Calculated properties

Calculations on Ga substituting for Cu in L12-ordered Au₃Cu (substituted fraction x = 1/8) with DFT-r2SCAN yield a substitution energy of -0.11 eV.
Calculations on the (001) surface of B19 WIr (4.8 Å thin film) with DFT-PBEsol yield a density of states within about 0.2 eV of the Fermi level of 0.934 states/eV per atom.
With DFT-HSE06, we obtain for a neutral vacancy on the Ga sublattice in Ga₂S₂Se (I4₁md, No. 109) (periodic cell with 40 atoms) a theoretical widest gap near the Fermi level of 1.702 eV, a theoretical gap between filled and empty levels of 1.702 eV, a net spin moment of the cell of 1 μB and a largest spin moment on one atom of 0.347 μB.
With AM05, we obtain for the (101) surface of Cs2GeCl4Br2 (I4/mmm) (11.9 Å film) a theoretical smallest direct gap of 1.585 eV.
With rev-vdW-DF2, we obtain for a neutral vacancy on the Ni sublattice in Ir₂Ni (Pnma, No. 62) (24-atom simulation cell, Ir-rich chemical potentials) (remark: doubtful: it includes the strain energy of another functional's geometry) a formation energy of 1.96 eV.
With DFT-r2SCAN, we obtain for Si4CGe3 (I-42m) a volume of 17.9 Å³/atom.
With r2SCAN+SOC, we obtain for the (010) surface of YZrSe₃ (P2₁/m, No. 11) (5.7 Å thin film) a work function of 4.29 eV.
With GFN1-xTB (tight binding), we obtain for SnSi₅Ge₆ (P2, No. 3) a theoretical widest gap near the Fermi level of 0.380 eV and a theoretical gap between filled and empty levels of 0.380 eV.
Calculations on SnGe₄Si (P1, No. 1) with DFT-HSE06 yield a density of states within about 0.4 eV of the Fermi level of 0.015 states/eV per atom.
With DFT-HSE06, we obtain for a neutral vacancy on the In sublattice (site 3 of 4) in ScIn₄GaN₆ (Cm, No. 8) (periodic cell with 36 atoms) (remark: doubtful: the cell's symmetry or starting geometry may have kept it from a lower structure) a theoretical widest gap near the Fermi level of 0.458 eV and a theoretical gap between filled and empty levels of 0.458 eV.
With DFT-PBEsol, we obtain for La2Ni2GeAs (Amm2) a volume of 20.2 Å³/atom.
With mBEEF, we obtain for Ca₃Mg₄La (P4/mmm, No. 123) a density of states within about 0.4 eV of the Fermi level of 0.882 states/eV per atom.
Calculations on the (101) surface of Ti2Cr (I4/mmm) (8.7 Å film) with DFT-r2SCAN yield a density of states within about 0.2 eV of the Fermi level of 1.501 states/eV per atom.
With DFT-r2SCAN, we obtain for the (110) surface of MgLaZnIn (F4̄3m, No. 216) (12.8 Å thin film) a mean distance to the nearest neighbour of 3.086 Å, a distance between the film's outermost nuclei of 11.12 Å and a shortest distance between two atoms of 3.030 Å.
Calculations on a neutral vacancy on the W sublattice in V₁₁W₂ (R3̄m, No. 166) (periodic cell with 52 atoms) with DFT-r2SCAN yield a mean outward shift of the defect site's first shell of neighbours of -0.003 Å and a largest shift of a host atom of 0.161 Å.
Calculations on Pt₂NiCu₃ (C2/m, No. 12) with DFT-PBEsol yield a lowest optical phonon at the zone centre (negative if imaginary) of 90.81 cm⁻¹.
Calculations on the (010) surface of PtSeTe (P2₁/m, No. 11) (9.8 Å thin film) with DFT-PBEsol (remark: doubtful) yield a density of states within about 0.2 eV of the Fermi level of 0.403 states/eV per atom.
With DFT-r2SCAN, we obtain for NbMoCoAl₉ (P312, No. 149) a density of states within about 0.4 eV of the Fermi level of 0.587 states/eV per atom.
Calculations on Cr substituting for Ni in barium nickelate (P6₃mc, No. 186) (substituted fraction x = 1/6) with DFT-PBEsol yield a net spin moment of the cell of 2 μB and a largest spin moment on one atom of 1.265 μB.
Calculations on Se substituting for P (site 1 of 2) in ordered AlP₀.₅As₀.₂₅Sb₀.₂₅ (I4̄, No. 82) (substituted fraction x = 1/8) with DD-RSH-CAM (remark: doubtful) yield a net spin moment of the cell of 0.000 μB and a largest spin moment on one atom of 0.000 μB.
Calculations on WMo₃ReS₁₀ (Cm, No. 8) with BEEF-vdW (remark: doubtful: it includes the strain energy of another functional's geometry) yield a formation energy of -0.75 eV/atom.
With DFT-PBEsol, we obtain for the (100) surface of Mg₄Bi₂N (I4/mmm, No. 139) (10.9 Å thin film) a surface energy of 0.71 J/m2.
With DFT-r2SCAN, we obtain for CoRhNi₄Si₆ (I4/mmm, No. 139) a density of 6.978 g/cm³, a mean distance to the nearest neighbour of 2.427 Å, a lattice constant a of 4.024 Å, a lattice constant c of 16.61 Å, a mean distance from Co to its 8 nearest neighbours of 2.470 Å and a mean distance from Rh to its 8 nearest neighbours of 2.470 Å.
With HSEsol, we obtain for a (010)-oriented film of Sr₄RhAg (≈14-Å-thick layer, indices in the ordered crystal's lattice basis) a work function of 2.65 eV.